First-principles data

crystal, system, functional, remark, result
amorphous Al2O3 with 7.2 OH per nm², "reaction [C2H3O2]* + Mo(CO)6 → [C2H3O2]Mo(CO)5* + CO at a full inhibitor layer of acetic acid (bound by AcOH + OH* → C2H3O2* + H2O; 5.4 per nm²), 1.11 nm² cell, gas at 10 Pa", transition-state theory on optB88-vdW//r2SCAN+rVV10, not checked against measurements; one patch of a glass that a learned potential made; the reference layer relaxed to a lower form; the slab has a lower form; with estimated vibrations, "log10 of the site-normalised net rate (s⁻¹) at 150 °C, parallel reactions not considered -7.1; log10 of the site-normalised net rate (s⁻¹) at 250 °C, parallel reactions not considered -5.7; log10 of the site-normalised net rate (s⁻¹) at 350 °C, parallel reactions not considered -4.7"
amorphous Si3N4 surface with 4.3 NH2 nm⁻² and 4.3 NH nm⁻², "reaction [C5HF6O2]* + MoO2Cl2 → Cl* + [C5HF6O2]MoO2Cl at a full inhibitor layer of hexafluoroacetylacetone (enol) (bound by Hhfac + NH2* → C5HO2F6* + NH3; 1.7 per nm²), at a gas pressure of 10 Pa, in a 1.16 nm² simulation cell", transition-state theory on optB88-vdW//r2SCAN+rVV10, not checked against measurements; its edge-sharing tetrahedra may be unusually reactive; one patch of a glass that a learned potential made; the slab has a lower form; with estimated vibrations, "log10 of the site-normalised net rate (s⁻¹) at 250 °C, parallel reactions not considered -13.1; log10 of the site-normalised net rate (s⁻¹) at 400 °C, parallel reactions not considered -10.4; log10 of the site-normalised net rate (s⁻¹) at 550 °C, parallel reactions not considered -8.7"
a-HfO2 slab with 6.7 surface OH per nm², "reaction O-[C4H12NSi]* + HfI4 → O-HfI3* + [C4H12NSi]I at a full inhibitor layer of bis(dimethylamino)dimethylsilane (bound by SiMe2(NMe2)2 + H* → SiC4H12N* + C2H7N; 1.7 per nm²), at a gas pressure of 10 Pa, in a 1.19 nm² simulation cell", transition-state theory on optB88-vdW//r2SCAN+rVV10, not checked against measurements; an unconfirmed saddle; one patch of a glass that a learned potential made; with estimated vibrations, "log10 of the site-normalised net rate (s⁻¹) at 150 °C, parallel reactions not considered -16.2; log10 of the site-normalised net rate (s⁻¹) at 250 °C, parallel reactions not considered -13.6; log10 of the site-normalised net rate (s⁻¹) at 350 °C, parallel reactions not considered -11.8"
a-SiO2 slab with 4.1 surface OH per nm², "reaction O-[C6H15Si]* + MoCl5 → O-MoCl4* + [C6H15Si]Cl at a full inhibitor layer of butyl(dimethylamino)dimethylsilane (bound by SiMe2(nBu)(NMe2) + H* → SiC6H15* + C2H7N; 2.1 per nm²), less one molecule per cell,, at a gas pressure of 10 Pa, in a 1.45 nm² simulation cell", transition-state theory on rev-vdW-DF2//r2SCAN+rVV10, not checked against measurements; one patch of a glass that a learned potential made; the slab has a lower form; with estimated vibrations, "log10 of the site-normalised net rate (s⁻¹) at 250 °C, parallel reactions not considered -15.1; log10 of the site-normalised net rate (s⁻¹) at 400 °C, parallel reactions not considered -12.0; log10 of the site-normalised net rate (s⁻¹) at 550 °C, parallel reactions not considered -10.0"
bare Mo(110), "reaction [C2H5O]* + Mo(NtBu)2(NMe2)2 → NMe2* + [C2H5O]Mo(NtBu)2(NMe2) (Mo(NtBu)2(NMe2)2 = bis(tert-butylimido)bis(dimethylamido)molybdenum) at a full inhibitor layer of ethanol (bound by EtOH → C2H5O* + ½ H2; 5.9 per nm²), less one molecule per cell,, 1.54 nm² cell, gas at 10 Pa", transition-state theory on r2SCAN+rVV10, not checked against measurements; a lower path may exist; an unconfirmed saddle; the reference layer relaxed to a lower form; with estimated vibrations, "log10 of the site-normalised net rate (s⁻¹) at 150 °C, parallel reactions not considered -28.9; log10 of the site-normalised net rate (s⁻¹) at 250 °C, parallel reactions not considered -24.6; log10 of the site-normalised net rate (s⁻¹) at 350 °C, parallel reactions not considered -21.7"
clean Cu(111), "reaction Ru(dmbd)(CO)3 → Ru(dmbd)(CO)2* + CO* (Ru(dmbd)(CO)3 = tricarbonyl(2,3-dimethylbutadiene)ruthenium) at a full inhibitor layer of 3-hexyne (bound by hexyne → C6H9* + ½ H2; 2.7 per nm²), less one molecule per cell,, at a gas pressure of 10 Pa, in a 1.48 nm² simulation cell", transition-state theory on r2SCAN+rVV10, "not checked against measurements; from a constrained structure, not a true saddle; the inhibitors move aside, over an unknown barrier; the product can fall back, so it assumes a further step that takes 1 s; the top may be a constrained point on the way into the layer; with estimated vibrations", "log10 of the site-normalised net rate (s⁻¹) at 150 °C, parallel reactions not considered -6.8; log10 of the site-normalised net rate (s⁻¹) at 250 °C, parallel reactions not considered -8.7; log10 of the site-normalised net rate (s⁻¹) at 350 °C, parallel reactions not considered -9.9"
clean W(110), "reaction Hf(NMe2)4 → C8H23HfN4* + H* (by C-H scission; Hf(NMe2)4 = tetrakis(dimethylamido)hafnium) at a full inhibitor layer of C6H6 (bound by C6H6 → C6H5* + ½ H2; 2.7 per nm²), at a gas pressure of 10 Pa, in a 1.48 nm² simulation cell", transition-state theory on r2SCAN+rVV10, "not checked against measurements; a product has no bond to the surface, and might desorb; assumes that the H is carried off; with estimated vibrations", "log10 of the site-normalised net rate (s⁻¹) at 150 °C, parallel reactions not considered -13.5; log10 of the site-normalised net rate (s⁻¹) at 250 °C, parallel reactions not considered -12.2; log10 of the site-normalised net rate (s⁻¹) at 350 °C, parallel reactions not considered -11.3"
"TiN(111) capped by 1 ML O in the next-layer N positions, with one in three O bearing H", "reaction Ru(tmm)(CO)3 → Ru(tmm)(CO)2* + CO (Ru(tmm)(CO)3 = tricarbonyl(trimethylenemethane)ruthenium) at a full inhibitor layer of trimethoxy(propyl)silane (bound by Si(nPr)(OMe)3 + H* → SiC5H13O2* + CH4O; 1.8 per nm²), less one molecule per cell,, at a gas pressure of 10 Pa, in a 1.62 nm² simulation cell", transition-state theory on r2SCAN+rVV10, "not checked against measurements; a spectator ligand has slipped on or left its metal; from a constrained structure, not a true saddle; other bonds change too; the top may be a constrained point on the way into the layer; with estimated vibrations", "log10 of the site-normalised net rate (s⁻¹) at 150 °C, parallel reactions not considered -17.0; log10 of the site-normalised net rate (s⁻¹) at 250 °C, parallel reactions not considered -13.8; log10 of the site-normalised net rate (s⁻¹) at 350 °C, parallel reactions not considered -11.6"